DFT results

- ordered Mg0.25Hg0.75Se (space group P-43m, No. 215): r2SCANh formation energy -0.58 eV per atom
- NiBe15O16 (space group P1, No. 1): r2SCAN formation energy -2.81 eV per atom
- Tl3Ho5 (space group I4/mcm, No. 140), (001) slab: r2SCAN surface energy 1.15 J/m²
- MgSc2Te4 (space group C2/m): HSE06 volume 29.1 Å³ per atom
- Be4Ti (space group I4/mmm, No. 139), (116) slab: r2SCAN work function 3.73 eV
- Ta3GdO9 (space group Pnma, No. 62): r2SCAN (remark: the magnetic order is undecided) magnetic moment 0.00 μB per atom
- Mo3Cs2O10 (space group C2/c, No. 15): G0W0 with the Bethe-Salpeter equation (from r2SCAN) calculated optical gap by G0W0 and the Bethe-Salpeter equation 3.60 eV, energy of the lowest direct exciton by G0W0 and the Bethe-Salpeter equation 3.67 eV, calculated binding energy of the exciton that the optical gap counts 2.34 eV
- Sc3Ru4Al (space group Im-3m): r2SCAN volume 15.5 Å³ per atom
- ζ-Ti4N3: r2SCAN+rVV10 volume 10.6 Å³ per atom
- YNaSi4 (space group I-4m2, No. 119), (110) slab: r2SCAN surface energy 0.76 J/m²
- GaCd3Sr2 (space group Cm, No. 8), (001) slab: RPBE (remark: on the SrGa side of (001), next to Cd, Ga and Sr) barrier to splitting gaseous N2 in RPBE 2.64 eV, barrier to splitting adsorbed N2 in RPBE 2.78 eV, transition-state energy for splitting N2 in RPBE 2.641 eV, energy of N2's fragments side by side in RPBE 2.17 eV
- LiNO2·H2O (space group P2_1/c, No. 14), scheme: MBD-FI, parts: layers: HSE06+MBD-FI (on r2SCAN+D4's structures) (remark: unreliable with an alkali metal) exfoliation energy in HSE06+MBD-FI 39.0 meV/Å²